Calculated properties

Compound & Space group & System & Functional & Remark & Result \\
\hline
trigonal Pd2Cu7 & No. 162 & (11-20) facet, 9.0 Å thick & HISS & doubtful: it includes the strain energy of another functional's geometry & surface energy 1.4 J/m2 \\
monoclinic BaCuBiSe3 & No. 11 & (010) facet, 10.4 Å thick & PBEsol & - & ionization potential 4.2 eV \\
monoclinic Rh3GeBi2 & No. 8 & - & r2SCAN & - & lattice constant a 6.771 Å; lattice constant b 11.70 Å; lattice constant c 5.757 Å \\
monoclinic MgZnBi & No. 12 & sheet, 2-layer-thick film & r2SCAN+D3(BJ) & - & density of states within about 0.2 eV of the Fermi level 0.189 states/eV per atom \\